Calculated properties

Calculations on Zn3CdO2S2 in C2, monoclinic (+3% isotropic strain within the (001) plane) with PET-OMAD-S+D3(BJ) (machine-learned potential) yield a cell volume per atom of 16.1 Å^3/atom.
With r2SCAN+D3(BJ)-ATM+SOC, we obtain for MgScCu3Ag in R3m an electronic DOS in a window of about ±0.4 eV centered on the Fermi energy of 0.488 states/eV per atom and an enthalpy of mixing ΔH_mix from the F-43m end members MgScCu4 and MgScAg4 of 35.93 meV atom⁻¹.
With HSE06, we obtain for Ag3CuCl4 in I-42m (+1.2% biaxial strain in the (100) plane) a lowest zone-center optical phonon frequency (negative if imaginary) of 27.73 cm-1.
Calculations on Pb3MgS2Se2 in R3m, rhombohedral with PET-OMat-S (machine-learned potential) yield a bulk elastic modulus of 50 GPa.